With vdW-DF-C09, we obtain for TaSnPt2Te8 (P2/m) a D(E) averaged from about 0.4 eV below to about 0.4 eV above E_F of 0.563 states/eV per atom.
Calculations on Si3C2Ge (P63mc) with r2SCAN (remark: doubtful: the average over energy may be far from the value at the Fermi level itself, and can even change the other way) yield a D(E) averaged from about 0.4 eV below to about 0.4 eV above E_F of 0.250 states/eV per atom.
Calculations on B2FeIr2Mo (Pmn2_1, No. 31) with RPBE yield a D(E) averaged from about 0.4 eV below to about 0.4 eV above E_F of 0.559 states/eV per atom, a spin polarization near the Fermi level of -3.97 % and a highest spin moment of any atom of 2.286 Bohr magnetons.
With PBEsol, we obtain for HfN6Zr5 (P-6m2, No. 187) (sheared by +1.5% between the [0001] and [1-100] axes) a D(E) averaged from about 0.4 eV below to about 0.4 eV above E_F of 0.261 states/eV per atom, a strain energy of 0.984 meV atom⁻¹ and a shear stress τ of 1.855 GPa.
With LDA, we obtain for LiNbS2 (P-6m2, No. 187) a D(E) averaged from about 0.4 eV below to about 0.4 eV above E_F of 0.326 states/eV per atom.
With r2SCAN+rVV10, we obtain for CPbSnV (P3m1, No. 156) (keeping the PbSiCSn lattice) a D(E) averaged from about 0.4 eV below to about 0.4 eV above E_F of 0.532 states/eV per atom.
Calculations on C7Ta4Ti3 (Cm, No. 8) (under biaxial strain of -3% in the (001) plane) with PBE yield a D(E) averaged from about 0.4 eV below to about 0.4 eV above E_F of 0.285 states/eV per atom.
Calculations on SSeTi (P-6m2, No. 187) with PBE+D3(BJ) yield a D(E) averaged from about 0.4 eV below to about 0.4 eV above E_F of 0.368 states/eV per atom.